Computed values

| Crystal | Symmetry | Method | Energy of formation [eV/atom] |
|---|---|---|---|
| HfNi₃ | P6₃/mmc, No. 194 | DFT (PBEsol) | -0.54 |
| Sn₂Ge₃Si₃ | Cm, No. 8 | PET-MAD-S 1.6 (machine-learned potential) | 0.10 |